Computed values

According to LDA, Fe2AgIn3 (P4/mmm) (remark: doubtful: it includes the strain energy of another functional's geometry) has a formation energy of 0.21 eV atom⁻¹.